Sc3HfN4 (Pm-3m) (spin-orbit: if heavy) was studied in the Boltzmann equation for a metal (r²SCAN, scaled by Ziman's formula, with PBEsol's spin-orbit correction), where its electrical resistivity due to phonon scattering at 77 K in the Ziman approximation, using r2SCAN with any correction for spin-orbit interaction equals 0.61 μΩ cm.

Within r2SCAN meta-GGA, TaO(PO4) (P4/n) is found to have a total magnetic moment per atom of 0.00 Bohr magnetons per atom.

Within r2SCAN meta-GGA, NaPrCd2S4 (P-3m1, #164) is found to have a density of 4.25 g/cm³ and a ΔE vs. competing phases of 45 meV/atom.

palladium phosphide sulfide (Pbcn, #60) was studied in HSE06+D3, where its theoretical bandgap energy equals 1.75 eV. As measured, PdPS (Pbcn) has a band gap of 1.4 eV (single crystal, 300 to 450 K, thermal gap, twice the activation energy, resistivity vs temperature).